First-principles data

1. Pd3PtGe2Si2 [Pm]: DFT-PBE (remark: doubtful: it includes the strain energy of another functional's geometry) enthalpy of mixing ΔH_mix from the Pmn21 end members Pt2GeSi and Pd2GeSi -3.254 meV atom⁻¹